formula, space group, system, method, result
Na8Mo2N4SO3, P1, -, PET-MAD-S 1.6 (machine-learned potential), bulk modulus 41 GPa
AgAl4Ni3, P4/mmm, "neutral Ni monovacancy (VNi) (site 2 of 2), pure-element reservoirs, 32-atom supercell", MACE-MPA-0 (machine-learned potential), formation enthalpy 1.29 eV
LaLuO3, Pnma, "Y incorporated on the Lu sublattice (YLu), substitution level 1/8", PBEsol, ΔE_sub 0.05 eV
honeycomb layered Co2Na3O6Sb(010) slab, -, slab thickness = 13.6 Å, PBEsol+DMFT, largest paramagnetic-state d-shell local moment at long times 2.883 μ_B; highest instantaneous on-site magnetic moment of the d electrons 2.904 μ_B
Ir3Sc5, P-1, "Ti incorporated on the Sc sublattice (TiSc) (site 2 of 3), substitution level 1/20", r2SCAN+SOC, DOS within ~0.4 eV of E_F 0.684 states/eV per atom
Cr2MoW3(110) slab, P4/mmm, slab thickness = 4.3 Å, HSE06, calculated E_gap 0.00 eV
AsClSe, P3m1, "nanosheet, 1-layer slab", r2SCAN+D3(BJ), conduction-band effective mass 0.21 m0
Al2Cu4HfSr, P-6m2, "neutral Sr monovacancy (VSr), pure-element reservoirs, 32-atom supercell", SevenNet-l3i5 (machine-learned potential), formation enthalpy 2.69 eV
Ge3Sn(110) slab, I-42d, "film thickness: 10.4 Å, termination: H", mBEEF, EA 3.88 eV
ClHgTe, P-1, "nanosheet, N = 4 layers", mBEEF, conduction-band effective mass 0.19 m0
B2LaOs2, Fddd, "neutral interstitial Xe (Xe_i), 30-atom simulation cell", r2SCAN, maximum host-atom displacement Δr_max 1.291 Å
FH4Na5, C2/m, -, HISS, calculated lowest direct band-gap energy E_dir 6.183 eV; reciprocal of the direction-averaged inverse hole effective mass 1.604 m0
Ag2GeMgS4, Pmn2_1, "Sn incorporated on the Ge sublattice (SnGe), substitution level 1/4", r2SCAN, ΔE_sub -0.07 eV
CoCrLa2O6, R-3, -, PBEsol, lattice parameter a 5.441 Å; lattice parameter c 12.96 Å
Fr2Se3, Cmc21, -, HISS, calculated E_gap 2.08 eV
Bi2OSc4, I4/mmm, -, HISS, calculated E_gap 0.00 eV
AcAsOZn, P4/nmm, -, HSE06, calculated E_gap 1.18 eV
AuPd7, Fm-3m, "Cu incorporated on the Pd sublattice (CuPd) (next to 2 Au and 10 Pd), substitution level 1/28", MS1, DOS within ~0.4 eV of E_F 1.410 states/eV per atom
AsFSrZn(100) slab, P4/nmm, slab thickness = 6.1 Å, HSE06, EA 2.64 eV
CsAlSe2, C2/c, "(001) surface, 11.1 Å film", PBEsol+D3, ionization potential 4.99 eV
Co12NbTaW2, P3m1, "neutral Ta on the Co site (TaCo) (next to 8 Co, 1 Nb and 3 W), 48-atom simulation cell", r2SCAN, mean outward NN displacement Δr around the defect 0.075 Å; maximum host-atom displacement Δr_max 0.149 Å
In3Ni5Sn2, Cmcm, -, r2SCAN, average volume per atom 15.9 Å^3/atom
BiInO3, R3c, -, LDA, calculated E_gap 3.06 eV
1T-ZrTe2, P-3m1, "Au substituting for Zr, 1 in 9", r2SCAN, DOS within ~0.4 eV of E_F 0.288 states/eV per atom